According to GGA-PBE, Ti substituting for Sn in AgSnSe2 (space group R-3m) (25% Ti) has a density of states within about 0.4 eV of the Fermi level of 0.309 states/eV per atom.